Calculated properties

DFT (PBEsol) gives Dy2CuAu (Fm-3m) (+3% shear, axes [110] and [001]) a net moment of 2.4 μB per atom.

DFT (PBEsol) gives Ta6Cr2FeCo3 (Immm) a net moment of 0.4 μB per atom.

SOGGA gives CsNdS2 (P63/mmc) (at 1 GPa) a net moment of 0.8 μB per atom.

vdW-DF2 predicts that PdNi8 (I4/mmm) has a net moment of 0.6 μB per atom.